DFT results

We ran SOGGA on the (100) facet of Sr2Pt2Al3 (C2/m) (14.6-Å-thick slab) and found that its WF is 3.01 eV.
We ran SG4 on the (11-20) surface of PtCu4Ga (P-3m1) (8.3 Å film) and found that its WF is 4.78 eV.
We ran HISS on a (10-10) slab of Nb4V2C3 (thickness ≈ 9 Å, indexed as {11-20} in the underlying hexagonal cell, Hf substituted for the outermost Nb) and found that its WF is 2.96 eV.
When the (010) facet of Hf5Zr2N2 (C2/m) (4.4-Å-thick slab) is calculated with DFT-PBEsol, the WF is 3.52 eV.
We ran DFT (r2SCAN) on the (100) facet of Co2PtSi2 (P4/mbm) (16.5-Å-thick slab) (remark: doubtful: a missing or small moment may come from starting with too little spin, or none) and found that its WF is 4.86 eV.
When the (010) facet of AuAsTe (Cm) (4.0-Å-thick slab) is calculated with hybrid DFT (HSE06), the WF is 3.87 eV.
We ran AM05 on the (10-10) facet of BaLa2Se3 (P-3m1) (11.3-Å-thick slab) and found that its WF is 2.28 eV.
We ran hybrid DFT (HSE06) on the (11-20) surface of Zr2TiNbN4 (P-6m2) (4.6 Å film) and found that its WF is 3.70 eV.
We ran optB86b-vdW on a sheet of VPtSe3Te (Pm) (1 layer) (remark: doubtful) and found that its WF is 5.06 eV.
When the (100) facet of CuAl8 (I4/mmm) (8.4-Å-thick slab) is calculated with HISS, the WF is 3.76 eV.
We ran r²SCAN+D3(BJ) on a freestanding sheet of Hf2NbSnS8 (P2/m) (2 layers thick) and found that its WF is 5.60 eV.
We ran N12 on the (100) surface of Ag5Cu2 (C2/m) (14.2 Å film) and found that its WF is 3.96 eV.